* hafnium tungsten antimonide Hf2WSb [P4/mmm, no. 123]: MS1 heat of formation -0.2 eV atom⁻¹
* Sc3Ir3Rh3AlGa2 [Imm2, no. 44]: HSE06 hybrid DFT heat of formation -1.2 eV atom⁻¹
* Ti2Sn3S7Se3 [P3m1]: HSE06+D3(BJ) heat of formation -0.9 eV atom⁻¹
* Si2Sb2Te3Se3 [P1]: optPBE-vdW heat of formation -0.2 eV atom⁻¹
* ordered In0.6Al0.4P0.6As0.4 [Imm2, no. 44]: DFT (PBEsol) heat of formation -0.3 eV atom⁻¹
* Zr-Ta-Ir compound Zr5TaIr2 [P-4m2, no. 115]: r2SCAN meta-GGA heat of formation -0.5 eV atom⁻¹
* ScHf4 [I4/m]: rev-vdW-DF2 heat of formation 0.1 eV atom⁻¹
* Nb3S5Te [Cm]: HSE06+D3(BJ) heat of formation -1.1 eV atom⁻¹
* ordered ZrS1.25Te0.75 [P3m1, no. 156]: HSE06+D3(BJ) (remark: doubtful: it includes the strain energy of another functional's geometry) heat of formation -1.5 eV atom⁻¹
* barium cadmium fluoride BaCdF4 [Cmc2_1, no. 36]: PET-MAD-S 1.6 (machine-learned potential) heat of formation -3.3 eV atom⁻¹
* La3Y3Zn3AlTl2 [Imm2]: HSE06 hybrid DFT heat of formation -0.4 eV atom⁻¹
* Sr2MnTeO6 [I4/m, no. 87]: HSE06 hybrid DFT (remark: not the ground state) heat of formation -2.2 eV atom⁻¹
* Zr2WTa3 [R-3m]: HSE06 hybrid DFT heat of formation 0.0 eV atom⁻¹
* Zr2OS [P6_3/mmc, no. 194]: HSE06 hybrid DFT (remark: doubtful: it includes the strain energy of another functional's geometry) heat of formation -2.0 eV atom⁻¹
* lutetium zirconium fluoride LuZrF6 [Fm-3m, no. 225]: SCAN (remark: doubtful: it includes the strain energy of another functional's geometry) heat of formation -3.9 eV atom⁻¹
* lutetium molybdenum oxide Lu2MoO6 [I-42m, no. 121]: DFT (PBEsol) heat of formation -2.9 eV atom⁻¹